Simulation summary

Calculations on NaLiMgZrSe4 (P2/m) with WC (remark: doubtful: it includes the strain energy of another functional's geometry) yield an energy of mixing from Na2MgZrSe4 and Li2MgZrSe4 in the P2/m structure of 19.05 meV/atom.